Simulation summary

WMoGeSi3 (Amm2, #38), -0.75% uniaxial strain along [001]; PET-OMAD-S (machine-learned potential); mean atomic volume: 13.6 Å^3/atom
Ir2AgCuAl12 (P3m1, #156); r2SCAN; electronic DOS in a window of about ±0.4 eV centered on the Fermi energy: 0.284 states/eV per atom
Cu2Mn2PAs (P4mm, #99); PET-OMat-S (machine-learned potential); elastic constant C44: 26.20 GPa; Poisson's ratio from the Hill-averaged bulk and shear moduli: 0.322; longitudinal wave speed cL in a polycrystal: 4.564 km/s; polycrystalline transverse sound velocity: 2.337 km/s; Debye temperature (elastic): 330.9 K
InScNP (P3m1, #156); PET-OMAD-S (machine-learned potential); mean atomic volume: 19.1 Å^3/atom
MgCuO2 (Ama2, #40); r2SCAN; electronic DOS in a window of about ±0.4 eV centered on the Fermi energy: 0.409 states/eV per atom; spin polarization near the Fermi level: -85.69 %; maximum site-projected spin moment: 0.633 μB
ordered Ge0.25Si0.75O2 (C2/m, #12), -1% biaxial strain in the (100) plane; PBE; hole effective mass mh* harmonically averaged over directions: 1.330 mₑ
ordered Hf0.75Ti0.25O2 (C222, #21); PBEsol (remark: doubtful); hole effective mass mh* harmonically averaged over directions: 2.831 mₑ
VTi3Si2Ge2 (Pm, #6), -1.2% biaxial strain in the (010) plane; r2SCAN; longest Ge bond length in the first coordination shell: 2.898 Å; relative change in the (010) interplanar spacing: 0.975 %